Calculated properties

LDA run on Hf₀.₅Zr₀.₅O₂:Y,H (antipolar Pbca, Y = 3.12% of cations, H = 1.56% of anions), σ = 0, single SQS configuration, Zr₁₆Hf₁₅YO₆₃H (remark: not checked against measurements) finished: shortest edge of the pseudocubic cell = 4.976 Å, middle edge of the pseudocubic cell = 5.027 Å, longest edge of the pseudocubic cell = 5.197 Å
LC-ωPBE-D3(BJ)/SMD//B3LYP-D4 run on aqueous oxidation of the Ge-Ge bond of GeH2-Ge on an edge of a ten-atom cage cut from germanium and capped with H, as on a (100) face (a cluster model of germanium) by H2O2, one-step oxidation, [etchant] = 1 M, 3 extra explicit H2O (remark: this method missed its lab check; B3LYP-D4 and ωB97M-V disagree, so the saddle may be misplaced; ωB97M-V's barriers for Ge and SiGe are far above those from measured etch rates) finished: Gibbs energy barrier at 25 °C (largest rise from the reactants or any minimum reached first) = 203.7 kJ/mol, log10 of the Eyring rate per bond in s⁻¹ (25 °C, 1 mol/L of etchant) = -22.9
HSE06 on r2SCAN geometries run on amorphous In-Ga oxide (In:Ga = 1:5), O atom (bonded to 2 In and 1 Ga; 3.26 Å from the defect) at interstitial H (charge +1; as a hydroxyl; nearest metals Ga at 2.4 Å, Ga at 2.6 Å, Ga at 2.7 Å, In at 2.8 Å and In at 2.9 Å) (remark: such values missed their lab check; a learned potential made the glass) finished: quadrupole coupling C_Q of ¹⁷O = 6.19 MHz
RPBE at r2SCAN's lattice run on ordered Hf₀.₅Zr₀.₅O₂ in #7, Al(Hf)-N(O) pair, C1-symmetry defect of charge +3 at a 3-fold coordinated oxygen site, polar orthorhombic structure with alternating (001) layers of hafnium and zirconium finished: mean distance from N to 2 O neighbours (for the defect's N) = 1.357 Å, mean distance from Al to 3 O neighbours (for the defect's Al) = 1.833 Å
r2SCAN run on Zn₀.₆₇Mg₀.₃₃O (wurtzite), Sc content 8.33% of cation sites, compensating cation vacancies 4.17% of cation sites, cell relaxed to zero stress, single Zn₂₆Mg₁₆Sc₄O₄₈ SQS, all units switched together via the layered hexagonal phase finished: spontaneous polarization (half the charge switched along c) = 66.0 μC/cm²
r2SCAN run on sphalerite TeZn, Hᵢ, charge +1, C3v symmetry, local vibrational mode: the highest of 2, mainly a stretch of Te-H finished: isotope shift of the harmonic wavenumber (D in place of the defect's H) = -563.0 cm-1, harmonic H/D wavenumber ratio (D in place of the defect's H) = 1.409
r2SCAN run on amorphous ternary oxide containing indium and zinc in a mole ratio of 5 to 1, O atom (bonded to 3 In at 2.09 to 2.11 Å), quenched structure 6, no defects (remark: such values missed their lab check; a learned potential made the glass) finished: quadrupole coupling C_Q of ¹⁷O = 3.77 MHz, field-gradient asymmetry η = 0.82
r2SCAN run on amorphous oxide with a metal composition of In:Ga:Zn = 3:2:1, O atom (neighbours Zn at 1.97 Å (which has 4 O), Ga at 2.03 Å (5 O), In at 2.06 Å (4 O), In at 2.30 Å (6 O); 2.88 Å from the defect) at an O vacancy with one H 2.3 Å away (charge -1; as H on metal; the missing O was bonded to 2 In and 2 Ga; the metals nearest to the vacant site are In at 1.8 Å, Ga at 2.2 Å, In at 2.4 Å, Ga at 2.4 Å and In at 2.8 Å) (remark: not checked against measurements; a learned potential made the glass; metals trap two of the electrons, and in HSE06 such forms are almost never as stable as charge +1; without the cell's charged background, about 0.2 eV higher per unit of positive charge; with the core hole its sign may differ) finished: initial-state O 1s binding-energy shift (relative to its element's mean in the defect-free film) = 0.79 eV, initial-state O 1s binding-energy shift (relative to the same atom without the defect) = 0.61 eV
RPBE//rev-vdW-DF2 run on reaction IrCp(CO)2* + O* → IrCp(CO)* + CO2* on Ir(111) precovered with 7.4 O per nm², lateral cell area: 1.61 nm² (remark: the barrier may be far too high, as the path may not begin at the reactant's lowest pose; it binds differently on the clean surface; the clean surface's cell may differ in width; the clean surface's value is doubtful) finished: energy of the transition state less that on the clean surface, both relative to the gas = 2.53 eV
PBEsol on HSE06 geometries run on zincite (OZn), Ag(Zn)-In(Zn) pair, charge +1, spin 1/2, about C1 symmetry, nucleus: Zn with 4 O at 1.95 to 1.99 Å, 3.05 Å from the atom with the most spin (remark: the isotropic part lacks core polarization) finished: isotropic ⁶⁷Zn hyperfine coupling a = -5.16 MHz, axial ⁶⁷Zn hyperfine coupling b (A∥ = a + 2b) = 1.26 MHz
LAK on r2SCAN geometries run on amorphous oxide with a metal composition of In:Ga:Zn = 2:1:2, O atom (bonded to 1 In, 1 Ga and 2 Zn; to 1 Ga and 2 Zn without the defect; 2.94 Å from the defect) at two interstitial H from a split H2 (charge 0; as one H on metal and a hydroxyl; the metals nearest to either H are Zn at 1.6 Å, In at 2.7 Å, In at 2.8 Å, Zn at 2.8 Å and In at 3.1 Å) (remark: such values missed their lab check; a learned potential made the glass) finished: quadrupole coupling C_Q of ¹⁷O = -2.19 MHz
r2SCAN+rVV10 run on SnO₂ glass, one N2 molecule, at one cell's bottleneck, in a ring of 5 Sn and 5 O atoms, centred 1.75 Å from the nearest atom of the undisturbed glass, closest contact N to O 2.25 Å, at the transition state (remark: a learned potential made the glass; bonds of the glass change; for the intact gas, which may also react with the glass) finished: harmonic wavenumber of the guest with the glass held still (highest mode) = 2370 cm-1, harmonic wavenumber of the guest with the glass held still (2nd highest mode) = 440 cm-1, harmonic wavenumber of the guest with the glass held still (3rd highest mode) = 350 cm-1, harmonic wavenumber of the guest with the glass held still (4th highest mode) = 240 cm-1, harmonic wavenumber of the guest with the glass held still (5th highest mode) = 190 cm-1
HSE06 on r2SCAN+rVV10 geometries run on antipolar Pbca phase of HfO₂ with Al and V substituted on 6.25% and 6.25% of the cation sites, respectively, σ = 0, single SQS configuration, Hf₂₈Al₂V₂O₆₄ (remark: not checked against measurements) finished: computed band gap (counting any defect levels) = 3.06 eV
PBEsol on HSE06 geometries run on 4H-SiC in P63mc, Cl on C's site next to Ti on Si's site, 4H polytype, charge +2, spin 1/2, on the quasi-cubic site of C and the quasi-cubic site of Si, about Cs symmetry, nucleus: C with 3 Si at 1.83 to 1.88 Å and 1 Ti at 1.96 Å, 1.96 Å from the atom with the most spin finished: isotropic ¹³C hyperfine coupling a = -6.19 MHz, axial ¹³C hyperfine coupling b (A∥ = a + 2b) = 0.63 MHz, net spin on the atom (in its Voronoi cell) = -0.004 electrons
HSE06 on r2SCAN geometries run on BAs (F-43m) with 3.12% of the As atoms replaced by Ge (1.1×10²¹ cm⁻³), neutral dopants arranged periodically, fixed undoped r2SCAN cell, without spin-orbit interaction (remark: this method missed its lab check) finished: optical effective mass (undoped host with as many holes in rigid bands) = 0.352 m_e, unscreened plasma energy (undoped host with as many holes in rigid bands) = 2.11 eV
HSE06 on r2SCAN geometries run on 3C-SiC (F-43m) with Ti on 6.25% of the C sites (3.0×10²¹ cm⁻³), periodic array of neutral dopants, at the undoped r2SCAN lattice, site symmetry 3m, no spin-orbit coupling (remark: not checked against measurements) finished: number of free carriers per dopant in the host's bands = 0.00, computed band gap of the undoped host = 2.223 eV, computed gap between the doped cell's filled and empty bands (at the sampled k-points) = 0.550 eV
PBEsol on r2SCAN geometries run on an extra La atom in amorphous Ta50Si20N30, relaxed from the largest voids, mean over sites (remark: not checked against measurements; a learned potential made the glass; an estimate, as the glass settled further at some sites) finished: solution energy (against bulk La) = 0.60 eV
HSE06 run on wurtzite AlN, Ti(Al), charge 0, spin 1/2, about Cs symmetry, nucleus: Ti with 4 N at 1.96 to 2.06 Å, part of the defect and with the most spin finished: net spin on the atom (in its Voronoi cell) = 0.872 electrons, net s spin on the atom (in its PAW sphere) = 0.007 electrons, net p spin on the atom (in its PAW sphere) = 0.006 electrons, net d spin on the atom (in its PAW sphere) = 0.829 electrons
HSE06 run on sapphire (Al₂O₃), C(Al)-Mg(Al) pair, charge +1, spin 1/2, about C1 symmetry, nucleus: O with 4 Al at 1.84 to 1.98 Å, 2.61 Å from the atom with the most spin finished: isotropic ¹⁷O hyperfine coupling a = -2.23 MHz, axial ¹⁷O hyperfine coupling b (A∥ = a + 2b) = -4.04 MHz, quadrupole coupling eQVzz/h of ¹⁷O = 2.23 MHz, field-gradient asymmetry η = 0.41, net spin on the atom (in its Voronoi cell) = 0.020 electrons, net p spin on the atom (in its PAW sphere) = 0.018 electrons
harmonic transition-state theory on RPBE//rev-vdW-DF2 run on dissociation of adsorbed AlCl₃F into adsorbed AlCl₂F and Cl on the Al/Ru-terminated RuAl(110) surface finished: log10 of the forward rate constant in s⁻¹ (200 °C) = 8.8, log10 of the forward rate constant in s⁻¹ (300 °C) = 9.5, log10 of the forward rate constant in s⁻¹ (400 °C) = 10.0, log10 of the backward rate constant in s⁻¹ (300 °C, per site at unit coverages) = 6.7
B2GP-PLYP-D3(BJ)//ωB97X-D3(BJ) run on gas-phase dissociative ionization e⁻ + YH(OiPr)2 → YH(OiPr)⁺ + OiPr + 2 e⁻ (remark: not checked against measurements) finished: thermochemical threshold energy at 0 K = 10.68 eV
transition-state theory on r2SCAN+rVV10 run on Ir/Ag(111) (single adatom, 1.5% biaxial compression) (remark: not checked against measurements; functionals disagree on its spin; only a scale, as the barrier is under 3 kT) finished: rate per path of hopping in the easiest direction (25 °C) = 5.2e+11 s⁻¹, rate per path of hopping in the easiest direction (100 °C) = 6.5e+11 s⁻¹, rate per path of hopping in the easiest direction (250 °C) = 8.5e+11 s⁻¹, rate per path of hopping in the easiest direction (400 °C) = 9.7e+11 s⁻¹
HSE06 on r2SCAN geometries run on amorphous In-Ga-Zn oxide (In:Ga:Zn = 2:3:1), O atom (bonded to 1 In, 1 Ga and 1 Zn at 1.81 to 2.10 Å), defect-free, quenched sample 3 (remark: such values missed their lab check; a learned potential made the glass) finished: quadrupole coupling C_Q of ¹⁷O = 6.35 MHz
r2SCAN on HSE06 geometries run on HfSiO4 in I41/amd, N on O's site next to N on O's site, charge -1, spin 1/2, about C1 symmetry, nucleus: O with 1 Si at 1.63 Å and 2 Hf at 2.12 to 2.25 Å, 2.81 Å from the atom with the most spin (remark: this charge is never the stable one; the sign means little, as η is near 1) finished: quadrupole coupling eQVzz/h of ¹⁷O = -2.51 MHz
PBEsol run on amorphous SiO2 with 4.1 OH per nm², band of the O-H stretch of OH bonded to Hf (the higher in wavenumber of 2 such; one mode per cell) at the reacting site before the step O-H* + O-Hf(OH)3* → (O)2Hf(OH)2* + H2O (earlier: HfCl4 binds at O-H and loses Cl as HCl, then H2O replaces the grafted group's Cl with OH, releasing HCl (three times)), 1.5 nm² cell (remark: not checked against measurements; one small patch, and a learned potential made the glass; rough, from few k-points) finished: infrared intensity (per cell, summed over both in-plane directions) = 37 km/mol
r2SCAN run on Ga₂O₃ in the amorphous phase, Ga atom (bonded to 4 O; 3.48 Å from the defect) at an O vacancy (charge 0; the missing O was bonded to 3 Ga; nearest metals Ga at 1.6 Å, Ga at 1.7 Å, Ga at 1.8 Å, Ga at 3.2 Å and Ga at 3.4 Å) (remark: not checked against measurements; a learned potential made the glass; with the core hole its sign may differ) finished: initial-state Ga 1s binding-energy shift (relative to its element's mean in the defect-free film) = -0.18 eV, initial-state Ga 1s binding-energy shift (relative to the same atom without the defect) = -0.03 eV
r2SCAN+rVV10 run on amorphous ZrF4, reaction Zr(C2H5)3* + F* → Zr vacancy + ZrF(C2H5)3(g) at a top Zr atom (originally bonded to 6 F), 1.39 nm² cell (remark: not checked against measurements; one site of one small amorphous model) finished: desorption energy of the etch product = 2.78 eV
r2SCAN molecular dynamics run on (111) surface of copper, initially bare, with 6.1 iodine atoms added per square nanometer, recoil ejection of CuI from the surface, CuI with its shared ligands kicked outward normal to the surface, its Cu bonded to 9 surface Cu atoms and its I atoms making 2 bonds to surface Cu, Cu 2.22 Å under the uppermost atom, 0.66 nm², 0 K, one run at 5.973 eV recoil finished: rise of the CuI (at 187.26 fs) = 3.51 Å, rise of the CuI (at 229.11 fs) = 4.07 Å, rise of the CuI (at 264.98 fs) = 4.51 Å, rise of the CuI (at 312.81 fs) = 5.04 Å, rise of the CuI (at 366.62 fs) = 5.53 Å, rise of the CuI (at 438.37 fs) = 6.00 Å
optB86b-vdW on r2SCAN geometries run on AlRh in #221, Ga(Rh), element-rich limits at μi = μi(pure element) or where a vacancy formation energy reaches zero, other compounds neglected (remark: not checked against measurements) finished: solution energy (Rh-rich, Ga from bulk Ga) = 3.06 eV, solution energy (Al-rich, Ga from bulk Ga) = 1.33 eV
DD-r2SCAN run on rutile O₂Ti, Ir(Ti), spin-polarized, total moment 1 μB at charge state 0 and 0 μB at charge state -1 (remark: depends on the cell's size; the host also self-traps holes; such values missed their lab check) finished: emission width at 0 K (hole capture at charge -1) = 0.46 eV
ωB97X-D3(BJ) run on the transition state of the gas-phase reaction Ru(EtCp)(dmpd) + Si(NH2)4 → Ru(EtCp)(NH2) + Si(NH2)3(CH(C(CH2)(CH3))2), singlet path, step 1 of 2; second reactant: a molecular model of an amino group; surface modeled: silicon nitride; dmpd: 2,4-dimethylpentadienyl (remark: another of the model's groups binds in the highest saddle, which may lie too low) finished: Si-C distance (bond that the reaction forms) = 2.54 Å, Si-C Mayer bond order (bond that the reaction forms) = 0.33
ωB97M-V/SMD//B3LYP-D4 run on aqueous cleavage of the Si-O bond of Si(CH3)2-O in the ring Si(CH3)2O(SiH2O) (a cluster model of a low-k organosilicate) by acid hydrolysis with H3O⁺, 1 M etchant, 3 more waters treated explicitly, associative channel (remark: this method missed its lab check; the change with temperature is unreliable; probably too high, as the hydronium must stay beside the bond) finished: Gibbs energy barrier at 80 °C (largest rise from the reactants or any minimum reached first) = 58.4 kJ/mol, log10 of the Eyring rate per bond in s⁻¹ (80 °C, 1 mol/L of etchant) = 4.2, Gibbs energy barrier at 160 °C (largest rise from the reactants or any minimum reached first) = 73.6 kJ/mol, log10 of the Eyring rate per bond in s⁻¹ (160 °C, 1 mol/L of etchant) = 4.1